- O(ads) on Ir(211) carrying 1.6 preadsorbed hfac ligands per square nanometre, 1.82 nm² cell, hfac: hexafluoroacetylacetonate: optB88-vdW//rev-vdW-DF2 (remark: the same calculation in rev-vdW-DF2 missed its lab check on clean surfaces; the clean surface's cell may differ in width) change in adsorption energy relative to the clean surface (positive = weaker binding) 0.28 eV
- CH3C(CH2)CH3 adsorbed on Al-terminated θ-CuAl2(001) precovered with 2.7 (Cp) per nm², 1.83 nm² cell: r2SCAN+rVV10//rev-vdW-DF2 (remark: the same calculation in rev-vdW-DF2 missed its lab check on clean surfaces; the clean surface's cell may differ in width; it binds differently on the clean surface) change in adsorption energy relative to the clean surface (positive = weaker binding) 0.55 eV
- SiH3SiHSiH3 adsorbed on Ru/Si-terminated CsCl-type RuSi(110) precovered with 6.2 CO per nm², 0.97 nm² cell: r2SCAN+rVV10//rev-vdW-DF2 (remark: the same calculation in rev-vdW-DF2 missed its lab check on clean surfaces; an adsorbed state may be short-lived; a bond is so stretched that an adsorbate may be little more than its pieces) change in adsorption energy relative to the clean surface (positive = weaker binding) 2.31 eV
- CHOH on CH₂CHCH₂-precovered Rh(211) (2.8 CH₂CHCH₂/nm²), 1.07 nm² cell: r2SCAN+rVV10//rev-vdW-DF2 (remark: the same calculation in rev-vdW-DF2 missed its lab check on clean surfaces; an adsorbed state may be short-lived; the slab's lower magnetic state isn't used) change in adsorption energy relative to the clean surface (positive = weaker binding) 0.42 eV
- BH₃ on Ru(101̄5) + 2.4 Me-amd/nm² precoverage, 1.69 nm² cell, Me-amd: N,N'-dimethylacetamidinate: rev-vdW-DF2 (remark: this method missed its lab check on clean surfaces; the clean surface's cell may differ in width) change in adsorption energy relative to the clean surface (positive = weaker binding) 0.23 eV
- Ni(CH₂CHCH₂)₂ adsorbate on the NiSi(111) slab with mixed Ni–Si termination and a pre-existing Ni adlayer of 7.8 atoms/nm², 1.16 nm² cell: rev-vdW-DF2 (remark: this method missed its lab check on clean surfaces; an adsorbed state may be short-lived; it binds differently on the clean surface) change in adsorption energy relative to the clean surface (positive = weaker binding) -0.73 eV
- MoO2I2 adsorbed on Mo(110) precovered with 10.7 CO per nm², 1.12 nm² cell: r2SCAN+rVV10//rev-vdW-DF2 (remark: the same calculation in rev-vdW-DF2 missed its lab check on clean surfaces; the layer rearranges into a higher form than its reference, and a lower one may exist; it may split as it lands) change in adsorption energy relative to the clean surface (positive = weaker binding) 4.59 eV
- SiH₃N(CH₃)₂ adsorbed on the CH₃O-precovered Si-terminated NbSi₂(101̄2) surface (3.9 CH₃O/nm²), 1.53 nm² cell: r2SCAN+rVV10//rev-vdW-DF2 (remark: the same calculation in rev-vdW-DF2 missed its lab check on clean surfaces; an adsorbed state may be short-lived; it may split as it lands) change in adsorption energy relative to the clean surface (positive = weaker binding) 0.69 eV
- TiF₄ adsorbed on Al-terminated Al₃Ti(110) precovered with 15.0 F per nm², 1.4 nm² cell: RPBE//rev-vdW-DF2 (remark: the same calculation in rev-vdW-DF2 missed its lab check on clean surfaces; the surface itself rearranges; an adsorbed state may be short-lived; the layer has a lower arrangement that the search missed; may include a further rebuilding of the surface; it binds differently on the clean surface) change in adsorption energy relative to the clean surface (positive = weaker binding) 1.42 eV
- Al(CH3CH(CH2)CH3)3 adsorbed on Al/Sc-terminated Al3Sc(111) precovered with 2.0 (MeCp) per nm², 2.03 nm² cell: r2SCAN+rVV10//rev-vdW-DF2 (remark: the same calculation in rev-vdW-DF2 missed its lab check on clean surfaces; it binds differently on the clean surface) change in adsorption energy relative to the clean surface (positive = weaker binding) 0.18 eV
- PF₃* on Si-terminated RhSi(011) (MnP prototype, b < a < c) at a preadsorbed Si coverage of 15.2 nm⁻², 1.58 nm² cell: r2SCAN+rVV10//rev-vdW-DF2 (remark: the same calculation in rev-vdW-DF2 missed its lab check on clean surfaces; it binds differently on the clean surface) change in adsorption energy relative to the clean surface (positive = weaker binding) 1.09 eV
- AlH3(N(CH3)3) adsorbed on Al/Ni-terminated NiAl(110) precovered with 3.0 Me-amd per nm², 1.64 nm² cell, Me-amd: N,N'-dimethylacetamidinate: r2SCAN+rVV10//rev-vdW-DF2 (remark: the same calculation in rev-vdW-DF2 missed its lab check on clean surfaces; the clean surface's cell may differ in width; it binds differently on the clean surface) change in adsorption energy relative to the clean surface (positive = weaker binding) 1.91 eV
- SiHI₂ adsorbed on the N(CH₃)₂-precovered Si-terminated TaSi₂(101̄2) surface (3.9 N(CH₃)₂/nm²), 1.53 nm² cell: RPBE//rev-vdW-DF2 (remark: the same calculation in rev-vdW-DF2 missed its lab check on clean surfaces; the layer rearranges into a higher form than its reference, and a lower one may exist; an adsorbed state may be short-lived) change in adsorption energy relative to the clean surface (positive = weaker binding) 1.95 eV
- atomic H adsorbed on Si-terminated CoSi2(111) precovered with 2.7 (Cp) per nm², 1.49 nm² cell: r2SCAN+rVV10//rev-vdW-DF2 (remark: the same calculation in rev-vdW-DF2 missed its lab check on clean surfaces; the search may have missed a lower arrangement of the layer; the clean surface's cell may differ in width) change in adsorption energy relative to the clean surface (positive = weaker binding) -0.02 eV
- H₂ adsorbed on Si-terminated Mo₃Si(110) precovered with 8.9 Cl per nm², 1.35 nm² cell: rev-vdW-DF2 (remark: this method missed its lab check on clean surfaces; it binds differently on the clean surface) change in adsorption energy relative to the clean surface (positive = weaker binding) 0.32 eV